Calculated properties

[r2SCAN-D4//ωB97X-D3(BJ)] the gas-phase dissociation MoMeCl → MoCl + CH3 (remark: not checked against measurements): bond dissociation energy at 0 K = 2.22 eV
[transition-state theory on rev-vdW-DF2//r2SCAN+rVV10] bare Cu(111), reaction Ru(dmbd)(CO)3 → Ru(dmbd)(CO)2* + CO* (Ru(dmbd)(CO)3 = tricarbonyl(2,3-dimethylbutadiene)ruthenium) at a full inhibitor layer of acetylacetone (enol) (bound by Hacac → C5H7O2* + ½ H2; 2.7 per nm²), 1.48 nm² cell, gas at 10 Pa (remark: not checked against measurements; the inhibitors move aside, over an unknown barrier; with estimated vibrations): Arrhenius activation energy of the reaction from the adsorbed state (250 °C) = 1.42 eV, log10 of the rate constant of the reaction from the adsorbed state in s⁻¹ (250 °C) = -2.6, log10 of the reverse rate constant in s⁻¹ (250 °C) = 11.8, log10 of the forward rate per site in s⁻¹, ignoring the reverse reaction (250 °C) = -13.6
[r2SCAN+rVV10 on rev-vdW-DF2 geometries] bare Co(0001), ordered monolayer of the amine C6H7N (R-NH2 → RNH2*, R = phenyl), 3.81 molecules per nm², 2 per cell (remark: not checked against measurements): reaction energy per molecule (from the uncoated surface and the gas, negative if favourable) = -1.13 eV, work function of the uncoated surface = 5.11 eV
[ωB97M-V/SMD//B3LYP-D4] Si-N hydrolysis in Si(NHSiH3)2(OH)-NHSiH3 (SiN cluster model, aqueous, ethylenediamine-assisted), 3 additional explicit water molecules, 1 M etchant, associative mechanism (remark: this method missed its lab check): Gibbs energy of the reactant complex relative to the separated reactants (25 °C) = 14.1 kJ/mol, Gibbs energy of the first transition state relative to the separated reactants (Si-O forms, 25 °C) = 59.9 kJ/mol, Gibbs energy of the first intermediate relative to the separated reactants (adduct, 25 °C) = 55.3 kJ/mol, Gibbs energy of the second intermediate relative to the separated reactants (adduct, 25 °C) = 44.2 kJ/mol, Gibbs energy of the third transition state relative to the separated reactants (H transfer, 25 °C) = 63.4 kJ/mol, Gibbs energy of the third intermediate relative to the separated reactants (adduct, 25 °C) = 28.7 kJ/mol
[transition-state theory on rev-vdW-DF2//r2SCAN+rVV10 (no better than guessing on published processes)] bare Ge(100), with buckled dimers (p(2×2)) versus amorphous SiO2 with 4.1 OH per nm², initial uptake of SiH4 with no inhibitor, precursor at 10 Pa (remark: this method missed its lab check on sticking probabilities; first steps on ideal surfaces, not a film's selectivity; one patch of a glass that a learned potential made; the limits are for a further step that takes 1 s or no time; the slab has a lower form; this approach missed its lab check on selectivity): lower limit of log10 of the uptake rate on bare Ge over that on SiO2 (400 °C) = 5.2, lower limit of log10 of the uptake rate on bare Ge over that on SiO2 (500 °C) = 3.1, lower limit of log10 of the uptake rate on bare Ge over that on SiO2 (600 °C) = 1.4, upper limit of log10 of the uptake rate on bare Ge over that on SiO2 (400 °C) = 6.4, upper limit of log10 of the uptake rate on bare Ge over that on SiO2 (500 °C) = 5.7, upper limit of log10 of the uptake rate on bare Ge over that on SiO2 (600 °C) = 5.2
[RPBE//r2SCAN+rVV10] AlN(10-10) with full NH2 coverage of the surface Al sites and full H coverage of the surface N sites (one per site), reaction N-H* + MgCp2 → N-Mg(C5H5)* + CpH (first ligand exchange), surface supercell of 0.93 nm² (remark: r2SCAN+rVV10 missed its lab check on barriers; a higher saddle may lie on the way): activation barrier (from the adsorbed state) = 0.82 eV, transition-state energy (relative to the separated reactants) = 1.54 eV, reverse barrier (from the adsorbed products) = 0.27 eV, overall barrier (largest rise from any state to a later one, desorption included) = 1.54 eV
[rev-vdW-DF2 on r2SCAN+rVV10 geometries] single Pt atom on freestanding graphene containing a 21.8° tilt grain boundary composed of 5-7 rings (remark: the same calculation in r2SCAN+rVV10 missed its lab check): binding energy (at its deepest site, against the free atom, positive if bound) = 2.36 eV, energy relative to the free atom (at the transition state for passing through) = 2.48 eV, energy relative to an adatom on the pristine sheet (at its deepest site) = -0.50 eV, energy relative to an adatom on the pristine sheet (at the transition state for passing through) = 4.34 eV
[r2SCAN+rVV10] organosilicate glass (SiCOH) with two methyl groups to three Si (modelled as Si27C18O45H54), reaction Si-O + HCl → Si-Cl + H-O of one molecule with one Si-O bond, at one 1.64 Å bond picked for a low product, with the attacked Si bonded to 3 O and 1 C, and the leaving O to 2 Si at an angle of 140° to the bond, in the product (remark: the glass is a bond-switching model): distance from the attacked Si to the leaving O = 3.82 Å, distance from the attacked Si to the molecule's Cl = 2.05 Å, distance from the molecule's Cl to the transferred H = 3.21 Å, distance from the leaving O to the transferred H = 0.97 Å
[rev-vdW-DF2] aminated monoclinic HfO2(001), with 3.8 bridging NH2 and 3.8 bridging OH per nm², band of the antisymmetric Hf-O stretch of OH bonded to two Hf (mixed with the skeletal bend at Hf bonded to N and six O; 4 modes per cell), 1.1 nm² cell (remark: such values missed their lab check in r2SCAN+rVV10; less sure, as it couples to atoms that were held): harmonic wavenumber (intensity-weighted mean) = 513 cm-1
[HSE06] magnesium monoxide, B-for-O substitution, chemical potentials referenced to the elemental phases (remark: an unsure finite-size correction; not checked against measurements): formation energy with Fermi level at valence band top (charge +5) = -2.19 eV
[r2SCAN+rVV10] TiSi2(001) (Strukturbericht C54, clean surface), surface Ti atom (bonded to 8 Si, and to Cl of the adsorbate; level with the adsorbate-free surface's top heavy atom; one of 2 alike) beside reacted TiCl4 (split into Cl3Ti (on Si and Ti) and Cl (on Ti)), adsorption density 0.64 nm⁻² (remark: the thin slab distorts; the surface is metastable, as it has a lower form; other products may be lower): shortest bond length Ti-Si = 2.60 Å, longest bond length Ti-Si = 2.89 Å, bond length Ti-Cl (to the adsorbate) = 2.64 Å
[r2SCAN] a-InGaZnO4 (low density, 5.53 g/cc), O atom (bonded to 3 Ga; to 4 Ga without the defect; 2.17 Å from the defect) at an O vacancy holding one H (charge +1; as H on metal; the missing O was bonded to 3 Ga and 1 Zn; nearest metals Ga at 2.1 Å, Zn at 2.2 Å, Ga at 2.4 Å, Ga at 2.5 Å and Ga at 3.1 Å) (remark: such values missed their lab check; a learned potential made the glass; the structure isn't a minimum in HSE06): quadrupole coupling C_Q of ¹⁷O = 6.16 MHz, field-gradient asymmetry η = 0.22
[RPBE//rev-vdW-DF2] WOBr3* on W(110) (remark: the same calculation in rev-vdW-DF2 missed its lab check on binding energies; a bond is so stretched that an adsorbate may be little more than its pieces; some starts fell apart, so it may be short-lived): harmonic free energy of adsorption at 10 Pa (200 °C) = -1.85 eV, harmonic free energy of adsorption at 10 Pa (300 °C) = -1.54 eV, harmonic free energy of adsorption at 10 Pa (400 °C) = -1.23 eV
[HSE06] free-standing 2H-WS2 monolayer with Cl at the S site (remark: such values missed their lab check): transition level above valence band (+1/0) = 1.51 eV, transition level below conduction band (+1/0) = 0.86 eV, transition level relative to the vacuum level (+1/0) = -4.61 eV, transition level above valence band (0/-1) = 2.42 eV, transition level below conduction band (0/-1) = -0.06 eV, transition level relative to the vacuum level (0/-1) = -3.69 eV
[PBEsol on HSE06 geometries] wurtzite GaN [P63mc], vacancy of Ga, charge 0, spin 3/2, about C3v symmetry, nucleus: Ga with 4 N at 1.91 to 1.97 Å, 1.91 Å from the atom with the most spin, mean of 3 alike (remark: the isotropic part lacks core polarization): isotropic ⁶⁹Ga hyperfine coupling a = -23.8 MHz, axial ⁶⁹Ga hyperfine coupling b (A∥ = a + 2b) = 0.23 MHz
[ωB97M-V//ωB97X-D3(BJ)] gaseous SiFBr, name: bromofluorosilylene: ground-state spin multiplicity = 1
[ωB97M-V//ωB97X-D3(BJ)] the gas-phase ion-pair formation e⁻ + Ru(allyl)Br(CO)3 → Ru(allyl)(CO)3⁺ + Br⁻ + e⁻ (remark: not checked against measurements): thermochemical threshold energy at 0 K = 6.37 eV
[r2SCAN molecular dynamics] clean Si(100)-p(2×2) with buckled dimers, one impact of a neutral 15 eV Ar atom, incident along the normal, aimed at a point 0.1 Å from the middle of the widest gap between the top atoms, on a line that passes 2.00 Å from Si 1.4 Å below the top and 0.10 Å from Si 2.7 Å below the top, slab at 0 K, depths below the host's highest atom, negative above it (remark: one trajectory, not a mean): distance from the projectile to its nearest atom (at 1.3 fs) = 3.81 Å, distance from the projectile to its nearest atom (at 8.9 fs) = 3.47 Å, distance from the projectile to its nearest atom (at 16.6 fs) = 3.08 Å, distance from the projectile to its nearest atom (at 24.4 fs) = 2.63 Å, distance from the projectile to its nearest atom (at 32.8 fs) = 2.31 Å, distance from the projectile to its nearest atom (at 46.5 fs) = 1.82 Å
[transition-state theory on HSE06-D3(BJ)//r2SCAN+rVV10] amorphous SiO2 with 4.1 OH per nm², bis(cyclopentadienyl)cobalt adsorbed on a full inhibitor layer of acetic acid (bound by AcOH + OH* → C2H3O2* + H2O; 3.4 per nm²), 1.45 nm² cell, gas at 10 Pa (remark: not checked against measurements; one patch of a glass that a learned potential made; the slab has a lower form; with estimated vibrations): log10 of the equilibrium fractional coverage by the intact molecule, ignoring reactions (250 °C) = -6.9
[RPBE on rescaled rev-vdW-DF2 geometries] antimony incorporated at one Si lattice site 1.9 Å beneath the TaSi2(10-12) surface (Si-terminated) (remark: the same calculation in rev-vdW-DF2 missed its lab check on pure metals): substitution energy (Sb taken from gaseous SbH3 minus 3/2 H2, Si returned to solid Si) = 0.62 eV, segregation energy (from the like site 4.2 Å deep, negative if this site is favored) = -0.13 eV
[HSE06 ΔSCF on r2SCAN geometries] zinc monoxide, Si-for-Zn substitution next to a Cu-for-Zn substitution, charge +1, atom: O with 1 Si at 1.63 Å and 2 Zn at 2.03 to 2.04 Å, 1.6 Å from the defect (remark: such values missed their lab check): core-level O 1s binding-energy shift (relative to the perfect crystal) = 1.22 eV
[PBEsol on r2SCAN geometries] elemental tantalum [P42/mnm], substitutional Si, most favorable crystallographically distinct site (remark: not checked against measurements): solution energy (against bulk Si) = -1.50 eV
[optB88-vdW on rev-vdW-DF2 geometries] bare Cu2O(111), ordered monolayer of the phosphonic acid C11H25O4P (R-PO(OH)2 → RPO3H* + H*, R = 11-hydroxyundecyl, H* on a surface anion) (remark: this kind of calculation missed its lab check; a non-stoichiometric surface may be more stable; at one density or more, not every molecule is bonded to the surface; at one density or more, protons moved, so the layer isn't quite the equation's product; at one density or more, includes a rearrangement of the surface): packing density with the lowest energy per molecule (out of 3.23 and 4.84) = 3.23 molecules/nm²
[r2SCAN-D4//ωB97X-D3(BJ)] the gas-phase ion-pair formation e⁻ + RuF(OH) → Ru(OH)⁺ + F⁻ + e⁻ (remark: not checked against measurements): thermochemical threshold energy at 0 K = 9.64 eV
[LDA] La-doped wurtzite AlN with La on 33.3% of cation sites, (0001) epitaxial film, +1% biaxial strain, alloy modeled by one Al32La16N48 SQS (remark: not checked against measurements): longitudinal sound speed along c at open circuit = 7.00 km/s
[ωB97M-V//ωB97X-D3(BJ)] the gas-phase ion-pair formation e⁻ + GaMe3(NCMe) → GaMe2(NCMe)⁺ + CH3⁻ + e⁻, NCMe: acetonitrile (remark: not checked against measurements): thermochemical threshold energy at 0 K = 7.89 eV
[optB88-vdW//r2SCAN+rVV10] amorphous Ta2O5 surface with an OH density of 4.7 nm⁻², reaction O-H* + Ru(tmm)(CO)3 → O-Ru(CO)3(tmm·H)* (Ru(tmm)(CO)3 = tricarbonyl(trimethylenemethane)ruthenium) at a full inhibitor layer of (dimethylamino)trimethylsilane (bound by SiMe3(NMe2) + H* → SiC3H9* + C2H7N; 3.9 per nm²), less one molecule per cell,, supercell area of 1.27 nm² (remark: not checked against measurements; one patch of a glass that a learned potential made; the slab has a lower form): transition-state energy (relative to the separated reactants) = 1.21 eV, activation barrier (from the adsorbed state) = 1.87 eV, shift of the transition-state energy by the inhibitor (inhibited less uninhibited surface, each at its best site) = 1.15 eV, reaction energy (from the separated reactants to the adsorbed products) = 0.31 eV
[PBEsol ΔSCF on r2SCAN geometries] germanium, substitutional Sn next to substitutional N, at the measured lattice, charge -1, atom: Sn with 1 N at 2.14 Å and 3 Ge at 2.66 Å, part of the defect (remark: such values missed their lab check, which had only other elements; one k-point can split like atoms by about 0.3 eV; less sure, as charge may have moved towards the hole): core-level Sn 3d binding-energy shift (relative to Sn on Ge's site at charge 0) = 0.10 eV
[r2SCAN] monoclinic β-Ga2O3 (C2/m) with 5.56% of the O atoms replaced by H (3.2×10²¹ cm⁻³), neutral dopant in a periodic supercell, site coordinated by 3 Ga (1 tetrahedral), undoped r2SCAN lattice parameters, Cs site symmetry, without SOC (remark: not checked against measurements; another form is close in energy, and other methods may prefer it; its carriers are neither clearly free nor bound): dopant scattering potential for electrons (rms matrix element times cell volume, between states 0.87 Å⁻¹ apart and 1.74 eV from the band edge) = 150 eV Å³
[scalar-relativistic LDA] F–Os pair (neutral atoms, isolated), most stable electronic state found, E = 0 for the dissociated atoms (remark: not checked against measurements): interaction energy (0.2 Å apart) = 10625.2 eV, interaction energy (0.25 Å apart) = 6536.4 eV, interaction energy (0.3 Å apart) = 4209.5 eV, interaction energy (0.35 Å apart) = 2796.8 eV, interaction energy (0.4 Å apart) = 1930.1 eV, interaction energy (0.45 Å apart) = 1373.5 eV
[r2SCAN+rVV10] SiH(NMe2)3 adsorbed on amorphous Al2O3 with 7.2 F per nm², undissociated, 0.90 molecules/nm² (remark: one small patch, and a learned potential made the glass; the surface is metastable, as it has a lower form): net Bader charge on the adsorbate = 0.08 e, vacuum level shift on adsorption = -1.53 eV
[rev-vdW-DF2] Al(CH3)2Cl* on Al-terminated θ-CuAl2(001) with 21.9 Cu* per nm² already present, A = 1.46 nm² (remark: the surface itself rearranges; the layer rearranges into a lower form than its reference; an adsorbed state may be short-lived; it may split as it lands; the layer has a lower arrangement that the search missed; the layer is metastable): net Bader charge on the adsorbate = 0.12 e, work function change on adsorption = -0.19 eV, highest harmonic wavenumber of the adsorbate = 3017 cm-1